First-principles data

formula, space group, system, functional, "distance from the O atom to its nearest neighbour, Si (charge 0) [Å]"
GeSi3, P-4m2, "interstitial O, an ordered alloy", DD-RSH-CAM, 1.60